DFT results

GGA-PBEsol gives a (110) slab of MnFe2PdNi2 intermetallic in P4mm, no. 99 (thickness t = 3.7 Å) a density of states within about 0.2 eV of the Fermi energy of 0.977 states/eV per atom and a maximum site-projected spin moment of 3.914 μ_B.